Within DFT (r2SCAN), tetragonal Pt6VTi (P4/mmm) is found to have a shear modulus of 115 GPa, an elastic modulus of 300 GPa, a negative ratio of transverse to axial strain of 0.30, a crystal density of 17.6 g/cm^3, a B of 253 GPa and a universal elastic anisotropy index of 0.35.
Hg2ZnTe3 (Cc) was studied in r2SCAN+rVV10, where its shear modulus equals 16.6 GPa, its elastic modulus equals 44.5 GPa, its negative ratio of transverse to axial strain equals 0.34, its crystal density equals 7.28 g/cm^3, its B equals 46.1 GPa and its universal elastic anisotropy index equals 1.0.
Within DFT (r2SCAN), tetragonal AgCuHf4 (P4/mmm) is found to have a shear modulus of 57.3 GPa, an elastic modulus of 149 GPa, a negative ratio of transverse to axial strain of 0.30, a crystal density of 12.6 g/cm^3, a B of 122 GPa and a universal elastic anisotropy index of 0.46.
Within DFT (r2SCAN), tetragonal Pd3Zr2 (I4/mmm) is found to have a shear modulus of 47.5 GPa, an elastic modulus of 130 GPa, a negative ratio of transverse to axial strain of 0.36, a crystal density of 9.36 g/cm^3, a B of 157 GPa and a universal elastic anisotropy index of 0.84.